crystal, space group, case, method, remark, result
Ag2In2GaSn3, C222, -1% biaxial strain in the (100) plane, DFT (PBEsol), "doubtful: the k-mesh, or the interpolation on it, may be too coarse", energy difference ΔE with respect to the unstrained lattice 0.639 meV/atom; average in-plane stress (tensile positive) -0.426 GPa
hexagonal PtCo4Fe, "P6/mmm, #191", +4.5% shear deformation between [0001] and [11-20], EAM (force field), -, energy difference ΔE with respect to the unstrained lattice 2.374 meV/atom; tangential stress 1.460 GPa
hexagonal-diamond Ge, "P63/mmc, #194", +1.5% shear deformation between [0001] and [1-100], AM05, -, energy difference ΔE with respect to the unstrained lattice 0.675 meV/atom; tangential stress 0.569 GPa
GaAl3As2P2, Pm, -3% uniaxial strain along [010], GFN1-xTB (tight binding), -, energy difference ΔE with respect to the unstrained lattice 6.065 meV/atom; tension-positive uniaxial stress -3.056 GPa
monoclinic NbP2, "C2/m, #12", "(010)-plane biaxial strain: -3%, cell clamped out of plane", SG4, -, energy difference ΔE with respect to the unstrained lattice 45.60 meV/atom; average in-plane stress (tensile positive) -16.39 GPa
CaH2, Fm-3m, -1% biaxial strain in the (001) plane, mBEEF, -, energy difference ΔE with respect to the unstrained lattice 0.752 meV/atom; average in-plane stress (tensile positive) -1.088 GPa
rhombohedral Bi3SbSeTe5, "R3m, #160", "(0001)-plane biaxial strain: +3%, cell clamped out of plane", rev-vdW-DF2, -, energy difference ΔE with respect to the unstrained lattice 15.82 meV/atom; average in-plane stress (tensile positive) 2.392 GPa
tetragonal ordered Ga0.6Al0.4As, "I-4m2, #119", +2% (001) biaxial strain, PET-MAD-S 1.6 (machine-learned potential), -, energy difference ΔE with respect to the unstrained lattice 5.810 meV/atom; average in-plane stress (tensile positive) 2.003 GPa
L10 FeNi, -, +2.25% shear deformation between [100] and [001], EAM (force field), -, energy difference ΔE with respect to the unstrained lattice 5.395 meV/atom; tangential stress 7.429 GPa
monoclinic Ru2CaS5O, "Cm, #8", [100] axis strained uniaxially by -1%, CHGNet 0.3.0 (machine-learned potential), -, energy difference ΔE with respect to the unstrained lattice 0.289 meV/atom; tension-positive uniaxial stress -0.533 GPa
monoclinic C6H4Br2O2S, "Pc, #7", -1% (001) biaxial strain, rVV10, -, energy difference ΔE with respect to the unstrained lattice 0.209 meV/atom; average in-plane stress (tensile positive) -0.254 GPa
triclinic C19Cr2Fe3O19Sb2, "P-1, #2", [010] axis strained uniaxially by -1%, r2SCAN+rVV10, -, energy difference ΔE with respect to the unstrained lattice 0.079 meV/atom; tension-positive uniaxial stress -0.243 GPa
HfTiGe2O8, I-4, +0.8% biaxial strain in the (001) plane, PET-MAD-S 1.6 (machine-learned potential), -, energy difference ΔE with respect to the unstrained lattice 1.949 meV/atom; average in-plane stress (tensile positive) 3.899 GPa
Mg2C, Fm-3m, +2% uniaxial strain along [111], r2SCAN meta-GGA, -, energy difference ΔE with respect to the unstrained lattice 2.362 meV/atom; tension-positive uniaxial stress 2.792 GPa
rhombohedral Ti2BiNaO6, "R3, #146", +1.2% (0001) biaxial strain, PET-OMAD-S (machine-learned potential), -, energy difference ΔE with respect to the unstrained lattice 3.218 meV/atom; average in-plane stress (tensile positive) 3.611 GPa
ScBiS3, R3c, -1% biaxial strain in the (0001) plane, DFT (PBEsol), -, energy difference ΔE with respect to the unstrained lattice 1.587 meV/atom; average in-plane stress (tensile positive) -1.052 GPa
double perovskite ZnUBa2O6, -, +1.5% (001) biaxial strain, DFT (PBEsol), -, energy difference ΔE with respect to the unstrained lattice 3.156 meV/atom; average in-plane stress (tensile positive) 2.222 GPa
Fe4ZnGa3, R-3m, -0.8% uniaxial strain along [1-100], PET-OMat-S (machine-learned potential), -, energy difference ΔE with respect to the unstrained lattice -8.132 meV/atom; tension-positive uniaxial stress 3.526 GPa
GeAs2Te4, R-3m, +0.5% biaxial strain in the (0001) plane, rev-vdW-DF2, -, energy difference ΔE with respect to the unstrained lattice 0.346 meV/atom; average in-plane stress (tensile positive) 0.408 GPa
tetragonal ZrBa2S2Te2, "I4/mmm, #139", [001] axis strained uniaxially by -3%, r2SCAN meta-GGA, -, energy difference ΔE with respect to the unstrained lattice 7.498 meV/atom; tension-positive uniaxial stress -2.542 GPa
monoclinic Ge6Si5C3, "Cm, #8", [001] axis strained uniaxially by -2%, SevenNet-0 (machine-learned potential), doubtful: it relaxed to a cell whose proportions differ from the given one's by over 8%, energy difference ΔE with respect to the unstrained lattice 1.615 meV/atom; tension-positive uniaxial stress -1.550 GPa
tetragonal Pt6CrMo, "P4/mmm, #123", "(100)-plane biaxial strain: +3%, cell clamped out of plane", MACE-MPA-0 (machine-learned potential), -, energy difference ΔE with respect to the unstrained lattice 42.62 meV/atom; average in-plane stress (tensile positive) 13.55 GPa
tetragonal Ag5F4I, "I4/m, #87", +2.25% (001) biaxial strain, r2SCAN meta-GGA, -, energy difference ΔE with respect to the unstrained lattice 5.770 meV/atom; average in-plane stress (tensile positive) 2.521 GPa
monoclinic C2H12F6N6Ti, "C2/m, #12", +1.2% (001) biaxial strain, SevenNet-0+D3(BJ) (machine-learned potential), -, energy difference ΔE with respect to the unstrained lattice 0.621 meV/atom; average in-plane stress (tensile positive) 0.831 GPa
PtLi7, Fm-3m, +3% biaxial strain in the (001) plane, DFT (PBEsol), -, energy difference ΔE with respect to the unstrained lattice 0.931 meV/atom; average in-plane stress (tensile positive) 0.383 GPa
α-Na2CO3, -, -1% (0001) biaxial strain, r2SCAN meta-GGA, -, energy difference ΔE with respect to the unstrained lattice 1.062 meV/atom; average in-plane stress (tensile positive) -1.429 GPa
tetragonal Zn5RuSc, "P4/mmm, #123", +1.2% (001) biaxial strain, MS-PBEl, doubtful: the differences between the cells may be largely numerical noise or rounding, energy difference ΔE with respect to the unstrained lattice 1.254 meV/atom; average in-plane stress (tensile positive) 2.174 GPa
rhombohedral Zn3Hg4Se2Te5, "R3m, #160", +3% shear deformation between [1-100] and [0001], DFT (PBEsol), -, energy difference ΔE with respect to the unstrained lattice 1.317 meV/atom; tangential stress 0.472 GPa
triclinic TiCa4N4, "P-1, #2", [001] axis strained uniaxially by -1%, MACE-MPA-0 (machine-learned potential), -, energy difference ΔE with respect to the unstrained lattice 0.314 meV/atom; tension-positive uniaxial stress -0.620 GPa
orthorhombic IrUSi, "Pnma, #62", +0.5% (001) biaxial strain, MACE-MPA-0 (machine-learned potential), -, energy difference ΔE with respect to the unstrained lattice 0.413 meV/atom; average in-plane stress (tensile positive) 0.723 GPa
SrPtGe3, I4mm, -3% biaxial strain in the (001) plane, PET-OMat-S (machine-learned potential), -, energy difference ΔE with respect to the unstrained lattice 13.89 meV/atom; average in-plane stress (tensile positive) -3.572 GPa
orthorhombic In2Au, "Pnma, #62", -2% (001) biaxial strain, PET-MAD-S 1.6 (machine-learned potential), -, energy difference ΔE with respect to the unstrained lattice 3.943 meV/atom; average in-plane stress (tensile positive) -1.459 GPa